DFT results

formula, system, functional, remark, result
"organosilicate glass (SiCOH) in porous form (methyl:Si = 2:3, cell formula Si27C18O45H54)", "reaction Si-CH3 + HF → Si-F + CH4 of one molecule with one Si-CH3 bond, at one 1.84 Å bond picked for a low product, with the attacked Si bonded to 3 O and 1 C, and the leaving C to 3 H and 1 Si at angles of 109°, 111° and 113° to the bond, with the molecule beside it, before it reacts", r2SCAN+rVV10, the glass is a bond-switching model, Bader charge of the attacked Si 3.15 e; Bader charge of the leaving C -0.74 e; Bader charge of the molecule's F -0.81 e; Bader charge of the transferred H 0.74 e
a free-standing (010) film of 6 cation layers cut from monoclinic (P21/c) HfO2, with 2 × (O replaced by NH) on each face per 26 Å² cell, HSE06 on r2SCAN+rVV10 geometries, not checked against measurements; sensitive to the arrangement of H; the k-mesh can miss a band edge, "electron affinity (from the bulk band edge, mean of both faces) 0.78 eV"